Simulation summary

Calculations on the polar Pca2₁ phase of Hf₀.₅Zr₀.₅O₂ with 6.25 cat.% Ba and 12.5 cat.% Nb (stress-free, Hf₁₃Zr₁₃Nb₄Ba₂O₆₄ SQS supercell, one configuration) with DFT (LDA) yield an ε_r^S (static, mean) of 25.8, a static dielectric constant along the long a axis at fixed strain of 23.2, a b-axis static k value at fixed strain of 28.4 and an ε_33^S (static, polar axis c) of 25.7.
Calculations on the reaction Hf* + pyridine(g) → Hf(py)* (py = pyridine) at a top Hf atom (originally bonded to 6 F; already out on the surface, 6.3 Å from its lattice site) on fluorinated monoclinic HfO2(-111), with 18.3 F per nm² (in a rebuilt form of the surface, 1.31 nm² cell) with rev-vdW-DF2//r2SCAN+rVV10 (remark: not checked against measurements; the surface has many rebuilt forms, and lower ones may exist; the surface is metastable, as it has a lower form) yield a reaction energy for uptake of the ligand of -1.46 eV.
Calculations on the band of the antisymmetric C-H stretch of CH2 bonded to C and N (one mode per cell) at the reacting site after the step Si-H* + Hf(NEtMe)4 → Si-Hf(NEtMe)3* + HNEtMe on H-passivated Si₀.₅Ge₀.₅(100)-2×1 surface with one H atom per dimer atom (cell covering 1.2 square nanometres) with rev-vdW-DF2 (remark: one random arrangement of the alloy; the product may have lower forms) yield a harmonic normal-mode frequency of 2866 cm-1.
Calculations on a W atom (in Cl2OW; bonded to O and 2 Cl, and to 2 Rh of the surface) of reacted WOCl4 (split into Cl2OW (on Rh) and 2 × Cl (on Rh)) on pristine Rh(111) (at a coverage of 1.01/nm²) with r2SCAN+rVV10 (remark: other products may be lower) yield a d(W–O) of 1.74 Å, a d_min(W–Cl) of 2.27 Å, a W-Cl bond length (max) of 2.35 Å, a minimum W–Rh bond distance to the substrate of 2.33 Å, a maximum W–Rh bond distance to the substrate of 2.59 Å and a vertical position with respect to the top non-H surface atom prior to adsorption of 2.1 Å.